DFT results

According to r2SCAN+rVV10, a Cl atom (bonded to Ga, and to Si of the surface; one of 2 alike) of intact adsorbed GaCl3 on adsorbate-free (111) surface of CoSi₂ with Si/Co/Si as its top three atomic layers (at a coverage of 0.91/nm²) (remark: partly dissociated, with a bond stretched by over 18%; at best metastable, as a reacted form is lower) has a Cl-Ga bond distance of 2.51 Å, an adsorbate–substrate bond distance d(Cl–Si) of 2.23 Å and a height above the topmost non-hydrogen atom of the adsorbate-free surface of 2.2 Å.